Computed values

Task: estimate the WC result for hexagonal tantalum mononitride (space group P63/mmc).
Answer: density of states within about 0.2 eV of the Fermi level 0.254 states/eV per atom and mean Fermi velocity 4.885 10⁵ m/s

Q: What does MACE-MPA-0 (machine-learned potential) give for monoclinic PtNi3GeSi3 (space group Pm)?
A: The bulk modulus is 157 GPa.

Task: estimate the DFT (PBE) result for tetragonal RhCuAl2 (space group P4/mmm) (-1% (001) biaxial strain).
Answer: volume 13.4 Å³ per atom

Task: estimate the r2SCAN meta-GGA result for orthorhombic ScPb2NbO6 (space group Pmm2) (under uniaxial strain of +0.8% in the [010] direction).
Answer: mean transverse strain -0.287 %

Task: estimate the MACE-MPA-0 (machine-learned potential) result for ZrSi2-type hafnium disilicide.
Answer: formation energy -0.59 eV per atom

Q: What does r2SCAN meta-GGA give for Cu3Au-type ZnPt3 (same cell size and shape as MnPt3)?
A: The density of states within about 0.2 eV of the Fermi level is 0.812 states/eV per atom and the mean Fermi velocity is 4.724 10⁵ m/s.

Q: What does PBE+SOC give for orthorhombic TiNbSi2 (space group Cmmm) (-2.4% (001) biaxial strain)?
A: The computed band gap is 0.00 eV.

Q: What does PBE+U give for cubic Eu6Zn23Si (space group Fm-3m)?
A: The volume is 19.6 Å³ per atom.